Calculated properties

compound; space group; functional; volume [Å³/atom]
GePb2Si2C4Sn; P1; r²SCAN; 16.2